formula; space group; system; functional; remark; surface energy [J/m²]
Ge2TeS2; Cc; (010) surface; r²SCAN+rVV10; -; 0.19
(111̄) Ca₂LaFe₂GaO₈ surface; No. 6; -; r2SCAN; may be polar; 1.34
(011̄5) Pr₂Th₃ surface; No. 166; -; r²SCAN+rVV10; -; 1.16
microcline (KAlSi₃O₈); -; (001) face; r2SCAN; -; 1.23
HfNi2ZnAl4; I4/mmm; (100) surface, no spin; r2SCAN; -; 1.84
(111) TiTa₃B₄ surface; No. 25; -; r2SCAN; -; 3.35
(213̄1) ordered Hf₀.₅Zr₀.₅ surface; No. 187; -; r2SCAN; -; 2.11
(110) pyrochlore thallium iridate surface; -; -; r2SCAN; -; 1.38